{"compound": "[Pb(C10H12N2O8)]²⁻ anion in water", "system": "roughly trigonal prismatic, singlet, ligand bound by 2 amine N and 4 carboxyl O; ligand, in any protonation state: ethylenediaminetetraacetate", "method": "B3LYP-D4/C-PCM with no outer waters", "zero-point energy [kJ/mol]": 617.8, "coordination number of Pb": 6}
{"compound": "[Ag(C2H2N3)2]- (solvent: water)", "system": "linear, singlet, ligand bound by 2 ring N; ligand, in any protonation state: 1,2,4-triazole", "method": "B3LYP-D4/C-PCM with no outer waters", "zero-point energy [kJ/mol]": 254.8, "coordination number of Ag": 2}